First-principles data

Task: estimate the r2SCAN result for K migration by the vacancy mechanism in TaN (P-6m2) (on Ta's site, paired with a vacancy of Ta) (remark: a structure wasn't relaxed in its final electronic state).
Answer: potassium Bader net charge in the minimum-energy state 0.60 e, magnetic moment of K in the lowest-energy state 0 μ_B, relaxation volume in the lowest-energy state 2.2 Å^3, nearest potassium-nitrogen separation in the lowest-energy state 2.32 angstrom and nearest potassium-tantalum separation in the lowest-energy state 2.81 angstrom

Q: What does optB86b-vdW on r²SCAN geometries give for Cr on Al's site in Mo3Al (Pm-3n) (remark: not checked against measurements)?
A: The solution energy of Cr relative to bulk Cr and bulk Al is 1.75 eV.

Task: estimate the PBEsol on rescaled r²SCAN geometries result for S bound to a monovacancy in aluminum (Fm$\bar{3}$m) (S next to 9 Al, including the vacancy's formation, S taken from S2 gas) (remark: not checked against measurements).
Answer: heat of solution without zero-point correction -0.37 eV and dissolution energy with r2SCAN zero-point correction -0.36 eV

Task: estimate the LAK ΔSCF on r²SCAN geometries result for an O atom (neighbours Zn at 1.97 Å (which has 5 O), In at 2.12 Å (5 O), In at 2.14 Å (5 O), Zn at 2.27 Å (5 O)) in a-In–Ga–Zn–O with cation ratio In:Ga:Zn = 5:1:3 (defect-free, quenched sample 6) (remark: not checked against measurements; a learned potential made the glass).
Answer: core-electron binding energy shift ΔCEBE of O 1s from the O mean in the defect-free film -0.20 eV

Q: What does HSE06 give for the $\mathrm{F_{O}}$-$\mathrm{Ti_{Hf}}$ associate in ferroelectric orthorhombic hafnia (charge 0, spin 1/2, on the O site with 3 Hf at a mean 2.10 Å, about C1 symmetry, nucleus: Ti with 6 O at 2.04 to 2.39 Å and 1 F at 2.15 Å, part of the defect and with the most spin) (remark: transition-metal guests' couplings missed their lab check; the electron may be partly the host's own; the orbital term is left out, and may be large)?
A: The dipolar hyperfine constant T for ⁴⁷Ti (A∥ = a$_{iso}$ + 2T) is 18.2 MHz.

Task: estimate the HISS result for interstitial Cl in amorphous In-Ga-Zn-O with an In:Ga:Zn atomic ratio of 1:1:4 (Fermi level at the conduction band minimum, against ½Cl2) (remark: a learned potential made the glass; not checked against measurements).
Answer: formation energy spread (1σ) over sites at charge -1 0.33 eV

Task: estimate the r2SCAN result for Cl diffusing along the Σ11 (332)[1$\bar{1}$0] STGB of fcc Cu (remark: this method missed its lab check).
Answer: Cl_Cu–V_Cu pair migration barrier along [1$\bar{1}$0] 0.72 eV, Cl_Cu–V_Cu pair migration barrier along [11$\bar{3}$] 1.35 eV, energy barrier for Cl interstitial or interstitialcy migration along [1$\bar{1}$0] 0.36 eV and energy barrier for Cl interstitial or interstitialcy migration along [11$\bar{3}$] 1.50 eV

Task: estimate the RPBE result for GB diffusion of Pb in the Σ5 (310)[001] symmetric tilt GB of fcc Rh (remark: the same calculation in r2SCAN missed its lab check).
Answer: Pb_Rh–V_Rh pair migration barrier along [001] 1.48 eV, Pb_Rh–V_Rh pair migration barrier along [1$\bar{3}$0] 1.66 eV and energy barrier for Pb interstitial or interstitialcy migration along [001] 1.34 eV

Task: estimate the HSE06 ΔSCF on r²SCAN geometries result for B on N's site next to B on N's site in h-BN (P63/mmc) (at the measured lattice, charge 0, atom: B with 2 N at 1.45 to 1.48 Å and 1 B at 1.76 Å, bonded to the defect's own B) (remark: such values missed their lab check, which had only other elements).
Answer: B 1s core-level shift relative to the perfect crystal -0.18 eV

Task: estimate the transition-state theory on HSE06-D3(BJ)//r²SCAN+rVV10 with a ωB97M-V cluster correction result for the etch step (*O)3Si(OH) + HF(g) + HF(g) → (*O)3SiF + HF(g) + H2O(g) (HF replacing OH, with a second HF as the proton's relay) on amorphous SiO$_{2}$ carrying 2.1 O-bound trimethylsilyl groups and 2.1 OH on each square nanometer (at the Si that starts bonded to O at 1.60, O at 1.61, O at 1.62 and O at 1.65 Å, whose 1.62 Å bond breaks, 1.45 nm² cell) (remark: r2SCAN+rVV10 missed its lab check on barriers; one patch of a glass that a learned potential made; one site of one small amorphous model).
Answer: base-10 logarithm of the first-order rate constant in s⁻¹ for reaction of the adsorbed reactant at 25 °C -3.9, base-10 logarithm of the first-order rate constant in s⁻¹ for reaction of the adsorbed reactant at 250 °C 3.1 and base-10 logarithm of the first-order rate constant in s⁻¹ for reaction of the adsorbed reactant at 600 °C 6.9

Q: What does harmonic transition-state theory on rev-vdW-DF2 give for the reaction Ru(EtCp)2* → Ru(EtCp)* + (EtCp)* on Al-terminated RuAl(100) precovered with 13.6 H per nm² (1.61 nm² cell) (remark: this method missed its lab check on clean surfaces' barriers; any barrier to entering the layer is left out; DFT didn't follow the whole path; may be too fast, as any rise to the separated fragments isn't counted)?
A: The log₁₀ of the reaction probability per gas-surface collision at 300 °C, without blocking by the layer is -2.7.

Q: What does r²SCAN+rVV10//rev-vdW-DF2 give for the reaction Cu(hfac)* + H* → Cu* + Hhfac* on Al/Cu-terminated θ-CuAl2(101) (Hhfac: hexafluoroacetylacetone (enol), hfac: hexafluoroacetylacetonate) (remark: the same calculation in rev-vdW-DF2 missed its lab check; the saddle is only one stage's, and another may be higher; a lower path, on which other bonds change too, may exist; the barrier may be far too high, as the path may not begin at the reactant's lowest pose; DFT didn't follow the whole path)?
A: The barrier height from the separately adsorbed reactants is 2.45 eV.

Q: What does transition-state theory on PBEsol give for In adatom at a close-packed Ta(110) step (remark: the same calculation in r2SCAN+rVV10 missed its lab check on barriers; only a scale, as the barrier is under 3 kT)?
A: The adatom jump rate per path on the terrace at 250 °C is 8e+10 s⁻¹ and the adatom jump rate per path on the terrace at 400 °C is 1.5e+11 s⁻¹.

Task: estimate the r²SCAN+rVV10 result for a single adatom of W on the Ir(111) substrate capped with one pseudomorphic Cu layer (remark: the adatom is metastable, as it's lower once it enters or rearranges the surface; it's partly embedded in the top layer; the added element's arrangement is assumed).
Answer: energy change on swapping places with a surface atom -1.660 eV

Q: What does r²SCAN ΔSCF on r²SCAN+rVV10 geometries give for a C atom (bonded to 3 H and C; one of 3 alike) of intact adsorbed (2,4-dimethylpentadienyl)(ethylcyclopentadienyl)ruthenium on (0001) face of ruthenium with 25% of its hcp hollows filled by oxygen in a 2×2 superstructure (coverage 0.99 per nm²) (remark: not checked against measurements; the hole is probably overscreened in this small cell)?
A: The core-level C 1s binding-energy shift (relative to C bonded to 3 H and C in gaseous Ru(EtCp)(dmpd), C-C 1.50 Å, after adding the adsorbate-free surface's work function) is -0.15 eV and the final-state (screening) part of the C 1s shift (relative to C bonded to 3 H and C in gaseous Ru(EtCp)(dmpd), C-C 1.50 Å, after adding the adsorbate-free surface's work function) is -1.70 eV.

Task: estimate the PBEsol result for the band of the bend of SiH bonded to three Si (8 modes per cell) at the reacting site before the step Si-H* + Hf(OMe)4 → Si-Hf(OMe)3* + MeOH on Si(100)-(2×1), with one H on each dimer atom (1.2 nm² cell) (remark: not checked against measurements; rough, from few k-points).
Answer: in-plane IR intensity per cell (x + y) 2300 km/mol